Calculated properties

## uranium dodecaboride (UB₁₂) (#225), (001)-oriented surface, 7.4 Å thick film
rVV10 results
remark: doubtful: it includes the strain energy of another functional's geometry
γ_surf: 4.13 J m⁻²